DFT results

Ni at a substitutional site (Ni(Ge)) in Ge-I (charge-state-specific ground-state geometry) was studied in DFT (r2SCAN) (remark: the spin is unsure), where its relaxation volume ΔV_rel of the -1 charge state, Fermi energy at the valence band edge equals -7.9 Å³, its relaxation volume of the defect with charge -1, electron chemical potential at the CBM equals -15.4 Å³, its minimum dE_f/dε over defect orientations for biaxial tensile strain in the (001) plane, q = -1, E_F at the VBM equals -46 meV/%, its largest (most positive) strain derivative of the formation energy among defect orientations, (001) biaxial tension, charge state -1, Fermi level at the valence band maximum equals 92 meV/%, its dE_f/dε for uniaxial stress ∥ [110] (ε > 0 in tension, q = -1, E_F = E_VBM, min. over orientations) equals -60 meV/% and its formation energy change per unit tensile strain under [110] uniaxial stress, highest value over orientations, q = -1, E_F at the valence band maximum equals 45 meV/%. Within DD-r2SCAN, F on Te's site next to a vacancy of Cd in zinc-blende CdTe in F-43m (in its lowest form at each charge) (remark: not checked against measurements) is found to have a relaxation volume ΔV_rel of the -1 charge state, Fermi energy at the valence band edge of -29.2 Å³, a relaxation volume of the defect with charge -1, electron chemical potential at the CBM of -42.5 Å³, a minimum dE_f/dε over defect orientations for biaxial tensile strain in the (001) plane, q = -1, E_F at the VBM of 36 meV/%, a largest (most positive) strain derivative of the formation energy among defect orientations, (001) biaxial tension, charge state -1, Fermi level at the valence band maximum of 80 meV/%, a dE_f/dε for uniaxial stress ∥ [110] (ε > 0 in tension, q = -1, E_F = E_VBM, min. over orientations) of 17 meV/% and a formation energy change per unit tensile strain under [110] uniaxial stress, highest value over orientations, q = -1, E_F at the valence band maximum of 62 meV/%. Hf on Al's site next to Si on Al's site in θ-Al2O3 in C2/m (in its lowest form at each charge) was studied in DD-r2SCAN (remark: not checked against measurements), where its relaxation volume ΔV_rel of the -1 charge state, Fermi energy at the valence band edge equals 13.5 Å³ and its relaxation volume of the defect with charge -1, electron chemical potential at the CBM equals 6.2 Å³. The In–vacancy complex (In(Zn)–V(Se)) in zincblende ZnSe (charge-state-specific ground-state geometry) was studied in hybrid DFT (HSE06) (remark: not checked against measurements), where its relaxation volume ΔV_rel of the +1 charge state, Fermi energy at the valence band edge equals 7.3 Å³, its relaxation volume of the defect with charge +1, electron chemical potential at the CBM equals 18.9 Å³, its formation energy shift per percent of tensile biaxial (001) strain, q = +1, at E_F = E_V equals -24 meV/%, its dE_f/dε for uniaxial stress ∥ [110] (ε > 0 in tension, q = +1, E_F = E_VBM, min. over orientations) equals -20 meV/% and its formation energy change per unit tensile strain under [110] uniaxial stress, highest value over orientations, q = +1, E_F at the valence band maximum equals -4 meV/%. Within DFT (r2SCAN), F on O's site next to Li on Mg's site in MgO in Fm-3m (in its lowest form at each charge) (remark: not checked against measurements) is found to have a defect relaxation volume for q = 0 of 0.1 Å³, a lowest (most negative or least positive) strain derivative of the formation energy among defect orientations, (001) biaxial tension, q = 0 of -9 meV/%, a max. slope of formation energy vs. (001) biaxial tensile strain across orientational variants of the defect, charge 0 of 3 meV/%, a lowest slope of formation energy vs. tensile strain among defect orientations, uniaxial stress along [110], charge 0 of -4 meV/% and a maximum ∂E_form/∂ε over orientations, uniaxial tension along [110] with lateral relaxation, charge state 0 of 1 meV/%. Hf on La's site next to a vacancy of O in hexagonal La2O3 in P-3m1 (in its lowest form at each charge) was studied in DD-r2SCAN (remark: not checked against measurements), where its relaxation volume ΔV_rel of the +2 charge state, Fermi energy at the valence band edge equals -8.2 Å³ and its relaxation volume of the defect with charge +2, electron chemical potential at the CBM equals -7.3 Å³. Bi on Si's site in Si2N2O in Cmc21 (in its lowest form at each charge) was studied in DD-r2SCAN (remark: not checked against measurements), where its defect relaxation volume for q = 0 equals 13.3 Å³. Within RPBE, interstitial He (He(i)) in rocksalt TaC (ground-state configuration along the migration path) (remark: not checked against measurements) is found to have a defect relaxation volume of 6.2 Å³. The Ba–Cu complex (Ba(Hf)–Cu(i)) in monoclinic HfO2 in P21/c, No. 14 (charge-state-specific ground-state geometry) was studied in DFT (r2SCAN) (remark: not checked against measurements), where its defect relaxation volume for q = 0 equals 26.9 Å³. Al on Y's site next to interstitial O in cubic Y2O3 in Ia-3 (in its lowest form at each charge) was studied in DFT (r2SCAN) (remark: not checked against measurements), where its defect relaxation volume for q = 0 equals -7.3 Å³, its lowest (most negative or least positive) strain derivative of the formation energy among defect orientations, (001) biaxial tension, q = 0 equals 39 meV/%, its max. slope of formation energy vs. (001) biaxial tensile strain across orientational variants of the defect, charge 0 equals 84 meV/%, its lowest slope of formation energy vs. tensile strain among defect orientations, uniaxial stress along [110], charge 0 equals -5 meV/% and its maximum ∂E_form/∂ε over orientations, uniaxial tension along [110] with lateral relaxation, charge state 0 equals 53 meV/%. Within DFT (r2SCAN), interstitial B diffusion in TaSi2 in P6222, No. 180 (rate-limiting saddle for diffusion confined to the (001) plane, B bonded to 2 Si and 1 Ta, with host Si atoms pushed off their ideal sites) (remark: rough, from a coarse k-mesh) is found to have a defect relaxation volume of 9.1 Å³. N on O's site next to interstitial H in cubic Sc2O3 in Ia-3 (in its lowest form at each charge) was studied in DD-r2SCAN (remark: not checked against measurements), where its defect relaxation volume for q = 0 equals 3.3 Å³, its lowest (most negative or least positive) strain derivative of the formation energy among defect orientations, (001) biaxial tension, q = 0 equals -57 meV/%, its max. slope of formation energy vs. (001) biaxial tensile strain across orientational variants of the defect, charge 0 equals -23 meV/%, its lowest slope of formation energy vs. tensile strain among defect orientations, uniaxial stress along [110], charge 0 equals -41 meV/% and its maximum ∂E_form/∂ε over orientations, uniaxial tension along [110] with lateral relaxation, charge state 0 equals 3 meV/%. The S–vacancy complex (S(O)–V(O)) in monoclinic Ga2O3 (charge-state-specific ground-state geometry) was studied in DFT (r2SCAN) (remark: not checked against measurements), where its defect relaxation volume for q = 0 equals 6.9 Å³, its slope of the defect formation energy versus biaxial strain in the (001) plane (tensile positive) for charge state 0 equals -1 meV/% and its strain derivative of the defect formation energy under uniaxial tension along [100], charge state 0 equals -24 meV/%. Within hybrid DFT (HSE06), the Mg–Si complex (Mg(C)–Si(C)) in C in Fd-3m, No. 227 (charge-state-specific ground-state geometry) is found to have a relaxation volume ΔV_rel of the +1 charge state, Fermi energy at the valence band edge of 15.7 Å³, a relaxation volume of the defect with charge +1, electron chemical potential at the CBM of 16.5 Å³, a minimum dE_f/dε over defect orientations for biaxial tensile strain in the (001) plane, q = +1, E_F at the VBM of -878 meV/%, a largest (most positive) strain derivative of the formation energy among defect orientations, (001) biaxial tension, charge state +1, Fermi level at the valence band maximum of -775 meV/%, a dE_f/dε for uniaxial stress ∥ [110] (ε > 0 in tension, q = +1, E_F = E_VBM, min. over orientations) of -577 meV/% and a formation energy change per unit tensile strain under [110] uniaxial stress, highest value over orientations, q = +1, E_F at the valence band maximum of -221 meV/%. Within DFT (r2SCAN), Cd on Ga's site next to interstitial Ga in wurtzite GaN in P63mc (in its lowest form at each charge) (remark: not checked against measurements) is found to have a relaxation volume ΔV_rel of the +2 charge state, Fermi energy at the valence band edge of 21.9 Å³, a relaxation volume of the defect with charge +2, electron chemical potential at the CBM of 33.4 Å³, a formation energy shift per percent of tensile biaxial (001) strain, q = +2, at E_F = E_V of -396 meV/%, a dE_f/dε for uniaxial stress ∥ [100] (ε > 0 in tension, q = +2, E_F = E_VBM, min. over orientations) of -140 meV/% and a formation energy change per unit tensile strain under [100] uniaxial stress, highest value over orientations, q = +2, E_F at the valence band maximum of -122 meV/%. Within hybrid DFT (HSE06), the C–C complex (C(O)–C(O)) in HfZrO4 in Pc, No. 7 (ordered alloy, ground-state structure in each charge state) (remark: not checked against measurements) is found to have a relaxation volume ΔV_rel of the +2 charge state, Fermi energy at the valence band edge of 7.6 Å³, a relaxation volume of the defect with charge +2, electron chemical potential at the CBM of 11.1 Å³, a formation energy shift per percent of tensile biaxial (001) strain, q = +2, at E_F = E_V of -98 meV/% and a strain sensitivity of the charged-state formation energy at the VBM, q = +2, uniaxial tensile stress along [100], signed per unit tensile strain of -3 meV/%. The Si–Ti complex (Si(Al)–Ti(Al)) in w-AlN (charge-state-specific ground-state geometry) was studied in DFT (r2SCAN) (remark: not checked against measurements), where its relaxation volume ΔV_rel of the +1 charge state, Fermi energy at the valence band edge equals 1.4 Å³, its relaxation volume of the defect with charge +1, electron chemical potential at the CBM equals 8.1 Å³, its formation energy shift per percent of tensile biaxial (001) strain, q = +1, at E_F = E_V equals 21 meV/%, its dE_f/dε for uniaxial stress ∥ [100] (ε > 0 in tension, q = +1, E_F = E_VBM, min. over orientations) equals -12 meV/% and its formation energy change per unit tensile strain under [100] uniaxial stress, highest value over orientations, q = +1, E_F at the valence band maximum equals 24 meV/%. Sr replacing La (Sr(La)) in rhombohedral LaAlO3 in R-3c, No. 167 (charge-state-specific ground-state geometry) was studied in HSEsol (remark: rough, as the host's stress is far from linear; not checked against measurements), where its relaxation volume ΔV_rel of the -1 charge state, Fermi energy at the valence band edge equals 0.2 Å³, its relaxation volume of the defect with charge -1, electron chemical potential at the CBM equals 2.0 Å³, its formation energy shift per percent of tensile biaxial (001) strain, q = -1, at E_F = E_V equals 11 meV/% and its strain sensitivity of the charged-state formation energy at the VBM, q = -1, uniaxial tensile stress along [100], signed per unit tensile strain equals 2 meV/%. Within hybrid DFT (HSE06), Sn on Ca's site next to a vacancy of Ca in CaF2 in Fm-3m (in the lowest form on its migration path) (remark: a rival form or path lies close; not checked against measurements) is found to have a defect relaxation volume for q = 0 of 2.3 Å³. Within DFT (r2SCAN), interstitial N (N(i)) in IrO2 in P42/mnm, No. 136 (kick-out geometry (lowest energy), N in the O site with the ejected O nearby, 1 O neighbours of N, host O moved off lattice positions) (remark: rough, from a coarse k-mesh) is found to have a defect relaxation volume of 5.7 Å³. Within DFT (r2SCAN), Au replacing Ga (Au(Ga)) in zincblende GaP in F-43m, No. 216 (charge-state-specific ground-state geometry) (remark: not checked against measurements) is found to have a relaxation volume ΔV_rel of the -1 charge state, Fermi energy at the valence band edge of 2.4 Å³, a relaxation volume of the defect with charge -1, electron chemical potential at the CBM of 5.5 Å³, a minimum dE_f/dε over defect orientations for biaxial tensile strain in the (001) plane, q = -1, E_F at the VBM of -87 meV/%, a largest (most positive) strain derivative of the formation energy among defect orientations, (001) biaxial tension, charge state -1, Fermi level at the valence band maximum of 21 meV/%, a dE_f/dε for uniaxial stress ∥ [110] (ε > 0 in tension, q = -1, E_F = E_VBM, min. over orientations) of -43 meV/% and a formation energy change per unit tensile strain under [110] uniaxial stress, highest value over orientations, q = -1, E_F at the valence band maximum of 10 meV/%. Within DD-r2SCAN, the Al–Al complex (Al(Si)–Al(Si)) in 4H-SiC in P63mc, No. 186 (charge-state-specific ground-state geometry) (remark: not checked against measurements) is found to have a relaxation volume ΔV_rel of the -1 charge state, Fermi energy at the valence band edge of 7.4 Å³, a relaxation volume of the defect with charge -1, electron chemical potential at the CBM of 6.9 Å³, a formation energy shift per percent of tensile biaxial (001) strain, q = -1, at E_F = E_V of -123 meV/%, a dE_f/dε for uniaxial stress ∥ [100] (ε > 0 in tension, q = -1, E_F = E_VBM, min. over orientations) of -83 meV/% and a formation energy change per unit tensile strain under [100] uniaxial stress, highest value over orientations, q = -1, E_F at the valence band maximum of 19 meV/%. Within DFT (r2SCAN), the Te–Cl complex (Te(Si)–Cl(i)) in Si-I (charge-state-specific ground-state geometry) is found to have a relaxation volume ΔV_rel of the +1 charge state, Fermi energy at the valence band edge of 32.1 Å³, a relaxation volume of the defect with charge +1, electron chemical potential at the CBM of 29.3 Å³, a minimum dE_f/dε over defect orientations for biaxial tensile strain in the (001) plane, q = +1, E_F at the VBM of -269 meV/%, a largest (most positive) strain derivative of the formation energy among defect orientations, (001) biaxial tension, charge state +1, Fermi level at the valence band maximum of -228 meV/%, a dE_f/dε for uniaxial stress ∥ [110] (ε > 0 in tension, q = +1, E_F = E_VBM, min. over orientations) of -224 meV/% and a formation energy change per unit tensile strain under [110] uniaxial stress, highest value over orientations, q = +1, E_F at the valence band maximum of -28 meV/%. The Ga–vacancy complex (Ga(Zr)–V(O)) in monoclinic ZrO2 in P21/c, No. 14 (charge-state-specific ground-state geometry) was studied in DFT (r2SCAN) (remark: not checked against measurements), where its relaxation volume ΔV_rel of the -1 charge state, Fermi energy at the valence band edge equals -0.3 Å³, its relaxation volume of the defect with charge -1, electron chemical potential at the CBM equals -0.4 Å³, its formation energy shift per percent of tensile biaxial (001) strain, q = -1, at E_F = E_V equals 69 meV/% and its strain sensitivity of the charged-state formation energy at the VBM, q = -1, uniaxial tensile stress along [100], signed per unit tensile strain equals -24 meV/%. Within DFT (r2SCAN), the Au–vacancy complex (Au(W)–V(W)) in bcc W (ground-state configuration along the migration path) (remark: the same calculation in PBEsol missed its lab check) is found to have a defect relaxation volume of -5.0 Å³. Within RPBE, interstitial P diffusion in Co in P63/mmc, No. 194 (ferromagnetic state, highest-energy saddle for three-dimensional migration, P–Co coordination number 9) (remark: rough, from a coarse k-mesh) is found to have a defect relaxation volume of 18.3 Å³. Within DFT (r2SCAN), interstitial I (I(i)) in IrSi in Pnma, No. 62 (lowest-energy site, I kicks out Si and occupies its site, I coordinated by 6 Ir and 3 Si, host Si displaced off-lattice) (remark: rough, from a coarse k-mesh) is found to have a defect relaxation volume of 26.3 Å³. Within hybrid DFT (HSE06), interstitial B (B(i)) in zincblende ZnS (ground-state configuration along the migration path) (remark: a rival form or path lies close; not checked against measurements) is found to have a relaxation volume ΔV_rel of the +3 charge state, Fermi energy at the valence band edge of 41.5 Å³ and a relaxation volume of the defect with charge +3, electron chemical potential at the CBM of 71.9 Å³. Within hybrid DFT (HSE06), As on B's site next to a vacancy of B in cubic BAs in F-43m (in its lowest form at each charge) (remark: not checked against measurements) is found to have a defect relaxation volume for q = 0 of 12.7 Å³, a lowest (most negative or least positive) strain derivative of the formation energy among defect orientations, (001) biaxial tension, q = 0 of -208 meV/%, a max. slope of formation energy vs. (001) biaxial tensile strain across orientational variants of the defect, charge 0 of -111 meV/%, a lowest slope of formation energy vs. tensile strain among defect orientations, uniaxial stress along [110], charge 0 of -127 meV/% and a maximum ∂E_form/∂ε over orientations, uniaxial tension along [110] with lateral relaxation, charge state 0 of -17 meV/%. Within DD-r2SCAN, the Hf–vacancy complex (Hf(Ge)–V(Ge)) in alpha-quartz GeO2 (charge-state-specific ground-state geometry) (remark: not checked against measurements) is found to have a defect relaxation volume for q = 0 of -19.9 Å³, a slope of the defect formation energy versus biaxial strain in the (001) plane (tensile positive) for charge state 0 of 143 meV/%, a lowest slope of formation energy vs. tensile strain among defect orientations, uniaxial stress along [100], charge 0 of -18 meV/% and a maximum ∂E_form/∂ε over orientations, uniaxial tension along [100] with lateral relaxation, charge state 0 of 120 meV/%. Within DFT (r2SCAN), interstitial H in MoSi2 in I4/mmm (most stable site, H next to 2 Si and 2 Mo) (remark: rough, from a coarse k-mesh) is found to have a defect relaxation volume of 2.8 Å³. Within DD-r2SCAN, the S–Zr complex (S(O)–Zr(Si)) in low quartz (SiO2) (charge-state-specific ground-state geometry) (remark: not checked against measurements) is found to have a relaxation volume ΔV_rel of the +1 charge state, Fermi energy at the valence band edge of 27.6 Å³ and a relaxation volume of the defect with charge +1, electron chemical potential at the CBM of 48.3 Å³.